Simulation summary

| Crystal | Space group | Method | Remark | Highest zone-center phonon frequency [cm-1] |
|---|---|---|---|---|
| NiAgIn$_3$ | P3m1, #156 | DFT (PBE) | without LO-TO splitting | 189 |